crystal  case  functional  remark  result
In-Ga-Zn oxide (amorphous, 1:2:1 metal atomic ratio)  Ga atom (bonded to 4 O; to 5 O without the defect; 2.49 Å from the defect) at an O vacancy (charge 0; the missing O was bonded to 1 In, 2 Ga and 1 Zn; nearest metals In at 1.4 Å, Ga at 1.8 Å, Zn at 2.5 Å, Ga at 2.5 Å and Ga at 3.5 Å)  r2SCAN  not checked against measurements; a learned potential made the glass; with the core hole its sign may differ  initial-state contribution to the Ga 1s binding energy shift from the average over Ga atoms in the defect-free film 0.05 eV; initial-state Ga 1s core-level shift (CLS) from the same atom's binding energy in the pristine structure 0.25 eV
O-doped GaN (P63mc, 6.25% of N sites substituted, 2.7×10²¹ cm⁻³)  neutral dopants arranged periodically, fixed undoped r2SCAN cell, without spin-orbit interaction  LAK on r2SCAN geometries  not checked against measurements  Fermi level referenced to the CBM in the charged, jellium-compensated undoped cell with as many conduction electrons 1.865 eV
Si(100)-(2×1), with one OH and one H on each dimer, and every OH on the same side of the row  band of the antisymmetric deformation of CH3 bonded to N (mixed with the antisymmetric deformation of CH3 bonded to C; the lower in wavenumber of 2 such; 3 modes per cell) at the reacting site after the step O-H* + Hf(NEtMe)4 → O-Hf(NEtMe)3* + HNEtMe, 1.2 nm² cell  r2SCAN+rVV10  the product may have lower forms  assigned motion's contribution to the vibrational band 68 %
SiH3I(ads) → SiH3(ads) + I(ads) on TiSi2(111) (C54 phase, Si termination, Si precoverage 15.4 nm⁻²)  slab area 1.36 × 10⁻¹⁴ cm² per cell  harmonic transition-state theory on RPBE//rev-vdW-DF2  the surface itself rearranges; the layer rearranges into a lower form than its reference; the layer is metastable  lg(k_rev/s⁻¹) at 300 °C, site-normalised, unit coverages -3.4
SiMe3Cl adsorbed on hydroxylated wurtzite ZnO(10-10), with 3.0 terminal OH, 3.0 bridging OH and 3.0 H2O per nm²  0.75 intact molecules per nm²  r2SCAN+rVV10  at best metastable, as a reacted form is lower in r2SCAN+rVV10  net atoms-in-molecules (Bader) charge on the adsorbate 0.01 e; vacuum level shift upon adsorption -0.39 eV
InGaZnO4 in a low-density amorphous state at 5.24 g/cm³  In atom (bonded to 5 O; 3.73 Å from the defect) at an O vacancy holding one H (charge +1; as H on metal; the missing O was bonded to 2 Ga and 1 Zn; nearest metals Ga at 1.8 Å, Ga at 2.1 Å, Zn at 2.7 Å, In at 3.6 Å and In at 3.9 Å)  HSE06 on r2SCAN geometries  such values missed their lab check, which had only other elements; a learned potential made the glass  ¹¹⁵In NMR quadrupolar coupling parameter C_Q 208 MHz
Cu2O(100) with 5.6 bridging OH per nm² (a model of copper's native oxide), carrying the product of Ru(EtCp)2 → C14H17Ru* + H* (by C-H scission, and then H2O leaves to the gas, taking the surface's OH with it)  reaction Ru(EtCp)(C7H8)* + H2 → RuH(C7H8)* + EtCpH, 1.43 nm² cell, gas at 10 Pa  transition-state theory on HSE06-D3(BJ)//r2SCAN+rVV10  not checked against measurements; the precursor's own reaction is doubtful; the reference surface relaxed to a lower form; the surface rearranged as it relaxed  log10(r_net / s⁻¹) per site at 150 °C, competing reactions neglected -25.0; log10(r_net / s⁻¹) per site at 250 °C, competing reactions neglected -18.7; log10(r_net / s⁻¹) per site at 350 °C, competing reactions neglected -14.4; log10(r_net / s⁻¹) per site at 450 °C, competing reactions neglected -11.3
amorphous Al2O3 with 7.2×10¹⁴ OH/cm²  reaction [C2H3O2]* + Ru(tmm)(CO)3 → [C2H3O2]Ru(tmm)(CO)2* + CO (Ru(tmm)(CO)3 = tricarbonyl(trimethylenemethane)ruthenium) at a full inhibitor layer of acetic acid (bound by AcOH + OH* → C2H3O2* + H2O; 5.4 per nm²), 1.11 nm² slab cell, gas phase at 10 Pa  transition-state theory on rev-vdW-DF2//r2SCAN+rVV10  not checked against measurements; an unconfirmed saddle; one patch of a glass that a learned potential made; the reference layer relaxed to a lower form; the slab has a lower form; with estimated vibrations  kB T² d ln k/dT for the reaction from the adsorbed state at 250 °C 1.69 eV; log10(k/s⁻¹) from the adsorbed state at 250 °C -4.3; decadic logarithm of the reverse reaction rate constant, k in s⁻¹, at 250 °C 6.0; log10 of the reaction probability per surface collision at 250 °C -18.8